| Formula | Space group | Case | Functional | Remark | Axial ⁹¹Zr hyperfine coupling b (A∥ = a + 2b) [MHz] |
|---|---|---|---|---|---|
| HfZrO4 | Pc | Al on Hf's site next to N on O's site, polar orthorhombic phase, Hf and Zr in alternate (001) planes, charge +1, spin 1/2, on the O site with 2 Hf and 1 Zr at a mean 2.11 Å, about C1 symmetry, nucleus: Zr with 7 O at 2.04 to 2.30 Å, 3.08 Å from the atom with the most spin | hybrid DFT (HSE06) | the isotropic part lacks core polarization | -2.42 |
| monoclinic ZrO2 | P21/c | La on Zr's site next to Sc on Zr's site, charge -1, spin 1/2, about C1 symmetry, nucleus: Zr with 7 O at 2.03 to 2.35 Å, 3.84 Å from the atom with the most spin | PBEsol on HSE06 geometries | this charge is never the stable one; the isotropic part lacks core polarization | -2.54 |